1. YZrGe2 [No. 38]: r2SCAN+rVV10 average energy of a set of vacancies 1.93 eV
2. Sm2NiSiF2 [No. 194]: DFT-r2SCAN enthalpy of formation -2.38 eV per atom
3. Sr2TaVO6 [No. 87]: r2SCAN+U volume per atom 12.4 Å³/atom
4. Ti2TaC3 [P4/nmm]: DFT-r2SCAN enthalpy of formation -0.92 eV per atom
5. Zn5In4As4Te5 [No. 44], (192) surface: r2SCAN+rVV10 specific surface energy 0.56 J/m2
6. Sr14Ni7O27 [No. 71]: r2SCAN+U ρ_calc 5.47 g/cm3, energy above the convex hull of competing phases 29 meV per atom, Fermi-level density of states 0.45 per eV per atom
7. CoNiGaSnGe [P3m1]: DFT-r2SCAN K_0 133 GPa
8. CdGa7Al7PbAs16 [C2]: DFT-HSE06 enthalpy of formation -0.45 eV per atom
9. Fe7Au2Al [No. 51], (001) surface, slab: large: DFT-r2SCAN DFT-r2SCAN adsorption energy of atomic fluorine 0.55 eV
10. CuB3O5 [No. 19]: DFT-HSE06 calculated minimum direct band gap 4.01 eV, ρ_calc 3.06 g/cm3, energy above the convex hull of competing phases 70 meV per atom
11. CsScZr2SbTe [P4mm], (001) surface: DFT-r2SCAN specific surface energy 0.27 J/m2
12. Ba2Pt3Ag6Cd8 [No. 166], (11-20) surface: DFT-r2SCAN specific surface energy 0.77 J/m2